transition-state theory on rev-vdW-DF2//r2SCAN+rVV10 gives the reaction O-H* + Mo(MeCp)(CO)2(NO) → O-Mo(CO)2(NO)* + MeCpH (Mo(MeCp)(CO)2(NO) = dicarbonyl(methylcyclopentadienyl)(nitrosyl)molybdenum) at a full inhibitor layer of bis(dimethylamino)dimethylsilane (bound by SiMe2(NMe2)2 + H* → SiC4H12N* + C2H7N; 1.8 per nm²) on non-crystalline Al₂O₃ with 7.2 surface OH groups per square nanometer (1.11 nm² surface unit cell, gas-phase pressure of 10 Pa) (remark: not checked against measurements; an unconfirmed saddle; one patch of a glass that a learned potential made; the slab has a lower form; with estimated vibrations) a log10 of the net rate per site in s⁻¹ at 150 °C, ignoring competing reactions of -23.8, a log10 of the net rate per site in s⁻¹ at 250 °C, ignoring competing reactions of -19.7 and a log10 of the net rate per site in s⁻¹ at 350 °C, ignoring competing reactions of -16.9.